Computed values

DFT (r2SCAN) gives Ti2TaBi in P4/mmm an energy of formation of -0.12 eV/atom. optB86b-vdW predicts that Ge2BiInSe5 in Cm (remark: doubtful: it includes the strain energy of another functional's geometry) has an energy of formation of -0.30 eV/atom. rMS-RPBEl gives Ba3GaO in Pm-3m an energy of formation of -1.09 eV/atom. DFT (r2SCAN) gives VWN2 in Pmm2 an energy of formation of -0.84 eV/atom. optB86b-vdW gives ScIr2AgB2 in Cmmm (remark: doubtful: it includes the strain energy of another functional's geometry) an energy of formation of -0.25 eV/atom. optB86b-vdW predicts that Mg3ZnSe4 in Amm2 (remark: doubtful: it includes the strain energy of another functional's geometry) has an energy of formation of -1.12 eV/atom. DFT (r2SCAN) gives CaAg3Ga in I4mm an energy of formation of -0.21 eV/atom. PET-OMat-S (machine-learned potential) predicts that In6P3SbAs2 in C2/m has an energy of formation of 0.01 eV/atom. DFT (PBEsol) predicts that HfZr2TiO8 in Cmm2 has an energy of formation of -3.36 eV/atom. DFT (PBEsol) predicts that Sn6PbSi3 in R3m has an energy of formation of 0.21 eV/atom. rev-vdW-DF2 gives RbCdBiBr3Cl3 in P1 (remark: doubtful: it includes the strain energy of another functional's geometry) an energy of formation of -1.32 eV/atom. DFT (r2SCAN) gives ordered InAs0.8Sb0.2 in Imm2 an energy of formation of -0.35 eV/atom. TM predicts that TiMoCN in Pmm2 has an energy of formation of -0.62 eV/atom. vdW-DF-C09 predicts that BaMg2H6 in P4/mmm has an energy of formation of -0.45 eV/atom. DFT (r2SCAN) predicts that Au3NbSe2Te2 in Cmm2 has an energy of formation of -0.35 eV/atom. r2SCAN+rVV10 gives WRuIrRh in Pmmm an energy of formation of -0.24 eV/atom. hybrid DFT (HSE06) gives Sc2NiP in Amm2 an energy of formation of -1.14 eV/atom. r2SCAN+rVV10 gives K2Ag2TiS4 in C222 (remark: doubtful: it includes the strain energy of another functional's geometry) an energy of formation of -1.17 eV/atom. DFT (r2SCAN) gives ordered ZnGeP1.5Sb0.5 in C2 an energy of formation of -0.19 eV/atom. TM predicts that ordered ZrTa0.5Nb0.5O4F in P2 has an energy of formation of -3.18 eV/atom. r2SCAN+SOC predicts that TiWInC in P-6m2 has an energy of formation of -0.39 eV/atom. DFT (r2SCAN) gives Rh5Au in P4/mmm an energy of formation of 0.07 eV/atom. MACE-MPA-0 (machine-learned potential) gives LaPdGeP in P4/nmm an energy of formation of -0.99 eV/atom. DFT (r2SCAN) gives SnPb2Si5 in Cm an energy of formation of 0.25 eV/atom.